We ran transition-state theory on HSE06-D3(BJ)//r2SCAN+rVV10 on the reaction N-H* + Ru(EtCp)2 → N-Ru(EtCp)* + EtCpH (Ru(EtCp)2 = bis(ethylcyclopentadienyl)ruthenium) at a full inhibitor layer of butyltrihydroxysilane (bound by Si(nBu)(OH)3 + NH2* → SiC4H11O3* + NH3; 3.4 per nm²), less one molecule per cell, on a-Si₃N₄ surface bearing 4.3 NH₂ groups and 4.3 NH groups per nm² (surface cell area 1.16 nm², p = 10 Pa) (remark: not checked against measurements; an unconfirmed saddle; its edge-sharing tetrahedra may be unusually reactive; one patch of a glass that a learned potential made; the reference layer relaxed to a lower form; the slab has a lower form; with estimated vibrations) and found that its log10 of the rate constant from the adsorbed state in s⁻¹ at 250 °C is -23.2.